According to HSE06, Bi2Au3KRb2 [R-3m, no. 166] (under an applied pressure of 2 GPa) has a calculated direct band gap of 1.601 eV.
At the MACE-MPA-0 (machine-learned potential) level, Al4P3As [R-3m] shows a formation energy from the elements of -0.31 eV per atom.
According to r²SCAN, Al4SeS5 [P1] has an orientationally averaged effective hole mass (harmonic average) of 1.567 m₀, a highest Γ-point phonon frequency of the simulation cell of 506.6 cm-1 and a formation energy referenced to the Cc phases of Al2Se3 and Al2S3 of 1.587 meV atom⁻¹.
According to r²SCAN, MgNaRbCl4 [I4mm, no. 107] has an orientationally averaged effective hole mass (harmonic average) of 2.230 m₀.
At the GGA-PBEsol level, In5Sb3Se3 [Pmm2, no. 25] (remark: without LO-TO splitting) shows a top zone-centre optical mode of 228 cm-1.
According to GGA-PBEsol, Zn3Mg4O7 [I4/mmm, no. 139] (-4.5% (001) biaxial strain) has a mean atomic volume of 9.1 Å³/atom.
According to GGA-PBEsol, Mo3Ti [Fm-3m, no. 225] has a mean atomic volume of 15.2 Å³/atom.
At the HSE06 level, NbSrNO2 [I4cm, no. 108] (+0.5% strain applied along the [110] axis) shows a lowest zone-center optical phonon frequency (negative if imaginary) of 56.65 cm-1.
At the HSE06@PBE level, AlPS4 [I-4, no. 82] shows a calculated direct band gap of 3.683 eV.
According to DD-RSH-CAM, scheelite-type ZrGeO4 (-1.6% (100) biaxial strain) has a calculated bandgap energy of 7.26 eV.
At the r²SCAN level, In4Se3S [R3m] shows a conduction-band effective mass of 0.14 m₀.
At the PET-MAD-S 1.6 (machine-learned potential) level, Zn2HgSeTe2 [P3m1, no. 156] shows a Hill shear modulus of 18.96 GPa, a Young's modulus E in the Hill approximation of 50.01 GPa, a c11 of 71.25 GPa, a c12 of 29.14 GPa, a c13 of 32.38 GPa and a c33 of 86.50 GPa.
According to PET-OMat-S (machine-learned potential), La2PdGa [P4/mmm] has a c44 of 17.63 GPa, a Hill-averaged Poisson ratio of 0.345, a polycrystalline longitudinal elastic wave velocity vl of 3.409 km s⁻¹, a transverse elastic wave velocity in the polycrystal of 1.657 km s⁻¹ and a θD from the mean sound velocity of 187.2 K.
At the PBEsol+D3 level, SiH3Br [Cmc2_1, no. 36] (under an applied pressure of 4 GPa) (remark: without LO-TO splitting) shows a top zone-centre optical mode of 2278 cm-1.
According to GGA-PBEsol, Ni8Co [I4/mmm, no. 139] has a c13 of 186.5 GPa, a c33 of 326.6 GPa, a c44 of 159.0 GPa, a highest spin magnetic moment among all atomic sites of 1.808 Bohr magnetons, a Hill-averaged Poisson ratio of 0.289 and a polycrystalline longitudinal elastic wave velocity vl of 6.410 km s⁻¹.
According to B1WC, Ga2In2PSb3 [Cm, no. 8] has a calculated direct band gap of 0.569 eV.
According to MS1, Na2HOCl [P4mm] (remark: doubtful) has an orientationally averaged effective hole mass (harmonic average) of 2.090 m₀.
According to GGA-PBEsol, BaLaIr2Ge2 [P4mm] has an electron-phonon resistivity at 300 K of 66.9 uOhm cm.
At the r²SCAN level, ZrCa6Se8 [Fm-3m, no. 225] (-1.5% (001) biaxial strain) shows a strain energy Es of 4.529 meV atom⁻¹ and a direction-averaged in-plane stress σip (positive for tension) of -1.842 GPa.
At the r²SCAN level, VMoP [P-62m, no. 189] shows a near-Fermi-level density of states (DOS, window half-width ≈ 0.2 eV) of 0.729 states/eV per atom.
At the PET-OMat-S (machine-learned potential) level, CoFe4 [C2/m] shows a highest Γ-point phonon frequency of the simulation cell of 268.0 cm-1.
At the PET-MAD-S 1.6+D3(BJ) (machine-learned potential) level, K4FrBr5 [Immm, no. 71] (+2.4% strain applied along the [010] axis) shows a strain energy Es of 2.345 meV atom⁻¹ and a stress along the uniaxial loading direction (positive for tension) of 0.752 GPa.
At the GGA-PBEsol level, K2ZnO2 [I4/mmm] shows a lowest zone-center optical phonon frequency (negative if imaginary) of 80.52 cm-1, an orientationally averaged electronic relative permittivity εr,∞ of 2.938, a lattice thermal conductivity (κxx + κyy + κzz)/3 at room temperature of 3.118 W/(m K), a basal-plane (⊥ c) lattice thermal conductivity at room temperature of 2.645 W/(m K), a lattice contribution to the c-axis thermal conductivity at room temperature of 4.063 W/(m K) and an isotropic average of the lattice thermal conductivity tensor at room temperature in the absence of isotopic disorder of 3.157 W/(m K).
At the r²SCAN level, Al3Ru4Ge [P4/mmm, no. 123] shows a near-Fermi-level density of states (DOS, window half-width ≈ 0.2 eV) of 0.663 states/eV per atom, a Hill shear modulus of 109.0 GPa, a Young's modulus E in the Hill approximation of 281.4 GPa, a c11 of 373.0 GPa, a c12 of 156.8 GPa and a c13 of 148.8 GPa.
According to r²SCAN, CoFeMn2Ba2P4 [C222, no. 21] (under an applied pressure of 3 GPa) has a distance from cobalt to the furthest atom in its first coordination sphere of 2.197 Å and a ΔV/V0 of -3.006 %.
At the HSE06 level, NiCaCN [P4/nmm, no. 129] shows a calculated bandgap energy of 0.00 eV.
At the HSE06 level, KB2NbO6 [R-3] shows a calculated direct band gap of 4.337 eV.
At the PET-OMat-S (machine-learned potential) level, ScAuCs2H6 [Cm, no. 8] shows a formation energy from the elements of -0.26 eV per atom.
At the PET-OMAD-S (machine-learned potential) level, In4SbBi3 [P-43m, no. 215] shows a lowest zone-center optical phonon frequency (negative if imaginary) of 25.60 cm-1.
At the SCAN level, GeSi3 [P-6m2, no. 187] (-2% (0001) biaxial strain) shows a calculated direct band gap of 1.421 eV.
At the r²SCAN level, Ta2WAl [P4/mmm] shows an electron-phonon resistivity at 300 K of 24.1 uOhm cm.
At the r²SCAN level, Cu2SiS3 [Cmc2_1, no. 36] (+2.25% (010) biaxial strain) shows a strain energy Es of 8.760 meV atom⁻¹ and a direction-averaged in-plane stress σip (positive for tension) of 3.498 GPa.